DFT results

compound	space group	theory	result
C22H12N2O2S	P-1, triclinic	hybrid DFT (HSE06)	theoretical minimum direct energy gap 1.58 eV; theoretical fundamental gap including spin–orbit effects 1.58 eV
CrNi2Rh	Pmm2, orthorhombic	DFT (r2SCAN)	ρλ product along the least favorable axis 15.8 ×10⁻¹⁶ Ω m²
C14H32B2MnO18	P-1	r2SCAN+rVV10	opposite-spin valence band edge below the VBM 1.80 eV; energy separation between the spin-up and spin-down conduction band minima 0.00 eV
BaMoO3	C2221	hybrid DFT (HSE06)	theoretical band gap 1.30 eV